{"compound": "TaSi7C8", "space_group": "R3m", "method": "PBE", "E_form [eV atom⁻¹]": -0.16}